SrRh₂As₂ (No. 14) by r2SCAN meta-GGA => formation energy -0.90 eV per atom
Cs2SnGe3O9 (P63/m) by r2SCAN meta-GGA => formation energy -1.94 eV per atom
ordered CuGa₀.₅Al₀.₅Se₂ (No. 82) by r2SCAN meta-GGA => formation energy -0.66 eV per atom
Sm3MnGaS7 (P63) by r2SCAN meta-GGA => formation energy -1.88 eV per atom
ZnIr₂S₄ (No. 227) by r2SCAN meta-GGA => formation energy -0.64 eV per atom
CsSmZnTe₃ (No. 63) by r2SCAN+rVV10 => formation energy -1.31 eV per atom
cobalt arsenide sulfide (CoAsS) (No. 198) by r2SCAN meta-GGA => formation energy -0.47 eV per atom
Ag₂S₃ (No. 43) by r2SCAN+rVV10 => formation energy 0.02 eV per atom
Ag₂HgSnSe₂S₂ (No. 5) by r2SCAN+rVV10 => formation energy -0.28 eV per atom
Ba₃LaScS₆ (No. 167) by r2SCAN+rVV10 => formation energy -2.48 eV per atom
Au(AsF₆)₂ (No. 2) by r2SCAN+rVV10 => formation energy -2.03 eV per atom
La2O2(SeO4) (C2/c) by r2SCAN meta-GGA => formation energy -2.58 eV per atom
ThPS (No. 129) by r2SCAN meta-GGA => formation energy -1.76 eV per atom
ordered Sn₀.₂₅Ge₀.₇₅O₂ (No. 71) by r2SCAN meta-GGA => formation energy -1.79 eV per atom
BiAsTeSe2 (R3m) by r2SCAN+rVV10 => formation energy -0.23 eV per atom
CaZn₂WN₄ (No. 31) by r2SCAN meta-GGA => formation energy -0.71 eV per atom
Sc2SiS (R-3m) by r2SCAN meta-GGA => formation energy -1.42 eV per atom
MnSbO₄ (No. 65) by r2SCAN+U => formation energy -1.83 eV per atom
CaAl₂Se₄ (No. 66) by r2SCAN+rVV10 => formation energy -1.40 eV per atom
CaCu₆O₈ (No. 225) by r2SCAN meta-GGA => formation energy -1.03 eV per atom
SrCoP₂O₇ (No. 14) by r2SCAN+U => formation energy -2.64 eV per atom
NaNd₂OsO₆ (No. 14) by r2SCAN meta-GGA => formation energy -2.60 eV per atom
ZnTi₄N₃ (No. 194) by r2SCAN meta-GGA => formation energy -1.55 eV per atom
fluorite-type cobalt disilicide by r2SCAN meta-GGA => formation energy -0.40 eV per atom [measured: formation enthalpy = -24.6 kcal/mol (298 K)]